| compound | system | method | remark | min. d(H···H) between adsorbate and inhibitor [Å] | h(Co) of the precursor above the uppermost heavy atom of the unperturbed layer [Å] | adsorbate net charge from Bader analysis [e] |
|---|---|---|---|---|---|---|
| clean (0001) surface of ruthenium | dicarbonyl(cyclopentadienyl)cobalt adsorbed on a full inhibitor layer of acetylacetone (enol) (bound by Hacac → C5H7O2* + ½ H2; 2.5 per nm²), lateral cell area: 1.57 nm² | r2SCAN+rVV10 | it binds more strongly between the inhibitors | 2.19 | -0.1 | -0.01 |